Crystal  Symmetry  System  experiment  Functional  Maximum site-projected spin moment [μB]
Na2Cu2TeO6  C2/m  -  -  DFT (PBEsol)  0.543
ilmenite TiFeO3  -  under uniaxial strain of +1% in the [0001] direction  unstrained TiFeO3 (ilmenite, R-3): ordered moment 4 μB (for Fe)  PBE+U  3.590